DFT results

Q: What does hybrid DFT (HSE06) give for Rb4AuCl3 [Cmmm]?
A: The computed band gap is 4.0 eV.

Task: estimate the DFT (r2SCAN) result for Pd3Mg2Sb2 [R3m].
Answer: reflectance (450 nm) 43 %, reflectance (550 nm) 34 %, reflectance (633 nm) 25 % and reflectance (650 nm) 26 %

Q: What does DFT (r2SCAN) give for Sc6YLa [P-6m2]?
A: The electrons per atom (filled shells, Sc 3d) is 1.8 and the band centre from the Fermi level (filled shells, Sc 3d) is -0.86 eV.

Task: estimate the DFT (r2SCAN) result for Nb2Ti3Si4 [P21/c].
Answer: width of hyperbolic range 0.00 eV and mean interband ε2 from 800 to 2500 nm 43

Task: estimate the r²SCAN+rVV10 result for C15H10O2 [P-1].
Answer: nearest neighbours (C–H) 1.08 Å, nearest neighbours (C–O) 1.21 Å and nearest neighbours (C–C) 1.35 Å

Q: What does DFT (r2SCAN) give for Al2Pd3Nb [P4/mmm]?
A: The shear modulus is 64.6 GPa, the Young's modulus is 173 GPa, the Poisson ratio is 0.34, the density is 8.70 g/cm³, the hydrostatic bulk modulus is 184 GPa and the universal anisotropy index is 1.6.

Task: estimate the DFT (r2SCAN) result for Sr2Pd3PtAs4 [P-4m2].
Answer: colour CIELAB (L*) 77, colour CIELAB (a*) 1, colour CIELAB (b*) 24 and colour CIELAB (C*) 24

Q: What does DFT (r2SCAN) give for Ti3Mn2RuSi3 [Amm2]?
A: The field gradient Vzz (Mn) is -1.95 ×10²¹ V/m², the field gradient's asymmetry (Mn) is 0.21, the quadrupole coupling size (Mn) is 15.6 MHz, the highest NQR line (Mn) is 4.63 MHz, the field gradient Vzz (Ru) is 11.2 ×10²¹ V/m² and the field gradient's asymmetry (Ru) is 0.17.